Simulation summary

orthorhombic Ba4SrZr5O15 (Cmmm, No. 65) was studied in rigid-ion Morse (force field), where its min. optical phonon freq. at Γ (imag. as negative) equals 67.14 1/cm.
Within LDA, trigonal InAlN2 (P3m1, No. 156) (+1.5% isotropic strain within the (0001) plane) is found to have a min. optical phonon freq. at Γ (imag. as negative) of 149.1 1/cm.
rhombohedral HgZnSSe (R3m, No. 160) (+1% isotropic strain within the (0001) plane) was studied in Stillinger-Weber (force field), where its min. optical phonon freq. at Γ (imag. as negative) equals 74.93 1/cm.
Within SevenNet-0+D3(BJ) (machine-learned potential), tetragonal HfZrO4 (HZO) (P-4m2, No. 115) is found to have a min. optical phonon freq. at Γ (imag. as negative) of 63.83 1/cm.
hexagonal InTe (indium monotelluride) (P6_3/mmc, No. 194) (-3.6% (0001) biaxial strain, out-of-plane dimension fixed) was studied in PET-MAD-S 1.6+D3(BJ) (machine-learned potential), where its min. optical phonon freq. at Γ (imag. as negative) equals 18.70 1/cm.
cubic Ag4Br3Cl (Pm-3m, No. 221) was studied in r²SCAN, where its min. optical phonon freq. at Γ (imag. as negative) equals 24.66 1/cm.
orthorhombic ZrAlB4 (Pmmm, No. 47) (+2% isotropic strain within the (001) plane) was studied in PET-MAD-S 1.6 (machine-learned potential), where its min. optical phonon freq. at Γ (imag. as negative) equals 124.6 1/cm.
Within PBE, wurtzite InAs (P63mc) (-2% biaxial strain in the (0001) plane) is found to have a min. optical phonon freq. at Γ (imag. as negative) of 37.31 1/cm.
Within PBE, trigonal SnGeSi4 (P3m1, No. 156) is found to have a min. optical phonon freq. at Γ (imag. as negative) of 61.59 1/cm.
Within PBEsol, hexagonal BaAgBi (P6_3/mmc, No. 194) (under an applied pressure of 1 GPa) is found to have a min. optical phonon freq. at Γ (imag. as negative) of 27.62 1/cm.
Within PBEsol, cubic MgCuZn2 (Fm-3m, No. 225) is found to have a min. optical phonon freq. at Γ (imag. as negative) of 128.8 1/cm.
Within PBEsol, rhombohedral ScAlN2 (R3m, No. 160) (+1.5% isotropic strain within the (10-10) plane) is found to have a min. optical phonon freq. at Γ (imag. as negative) of 153.8 1/cm, a one-third of the trace of the high-frequency dielectric tensor of 6.032 and a directionally averaged long-wavelength refractive index of 2.456.
Within PBE, orthorhombic Pt3Cu (Pmmm, No. 47) (under an applied pressure of 5 GPa) is found to have a min. optical phonon freq. at Γ (imag. as negative) of 68.92 1/cm.
Within SevenNet-l3i5 (machine-learned potential), Tl12NFBr8 (P4/m) is found to have a min. optical phonon freq. at Γ (imag. as negative) of -36.71 1/cm.
Within PET-MAD-S 1.6 (machine-learned potential), monoclinic TaNbP2 (Cm, No. 8) is found to have a min. optical phonon freq. at Γ (imag. as negative) of 90.33 1/cm.
tetragonal CdZnHg2Te4 (P-42m, No. 111) (uniaxial strain ∥ [001]: +2%) was studied in LDA, where its min. optical phonon freq. at Γ (imag. as negative) equals 21.32 1/cm.
rock-salt titanium mononitride (-0.75% isotropic strain within the (001) plane) was studied in LDA, where its min. optical phonon freq. at Γ (imag. as negative) equals 545.2 1/cm.
Within PET-OMat-S (machine-learned potential), trigonal NaLiS2 (P3m1, No. 156) is found to have a min. optical phonon freq. at Γ (imag. as negative) of -49.62 1/cm.
Within PBEsol, SrB6 (Pm-3m) is found to have a min. optical phonon freq. at Γ (imag. as negative) of 160.5 1/cm.
Within PBE, rhombohedral TaNb2N3 (R32, No. 155) (-3% isotropic strain within the (0001) plane) is found to have a min. optical phonon freq. at Γ (imag. as negative) of 249.0 1/cm.
Within PBEsol, tetragonal ThPt2Si2 (P4/nmm, No. 129) (-2% isotropic strain within the (001) plane) is found to have a min. optical phonon freq. at Γ (imag. as negative) of 73.49 1/cm.
Within PET-OMAD-S (machine-learned potential), ReMoO6 (P4mm) is found to have a min. optical phonon freq. at Γ (imag. as negative) of 48.72 1/cm.
trigonal In3Au2CuSn6 (P-3m1, No. 164) was studied in PET-OMat-S (machine-learned potential), where its min. optical phonon freq. at Γ (imag. as negative) equals 21.01 1/cm.
monoclinic SiGe (Cm, No. 8) (+1.6% (010) biaxial strain, out-of-plane dimension fixed) was studied in GFN1-xTB (tight binding), where its min. optical phonon freq. at Γ (imag. as negative) equals 80.03 1/cm.